First-principles data

Q: What does r²SCAN on HSE06 geometries give for the N_O–C_O center in monoclinic ZrO2 (charge +2, spin 1/2, on the O site with 3 Zr at a mean 2.09 Å and the O site with 3 Zr at a mean 2.09 Å, about C1 symmetry, nucleus: Zr with 5 O at 2.06 to 2.18 Å, 1 N at 2.28 Å and 1 C at 2.29 Å, 2.29 Å from the atom with the most spin) (remark: not checked against measurements)?
A: The quadrupole interaction constant eQV_zz/h for zirconium-91 is 33.1 MHz.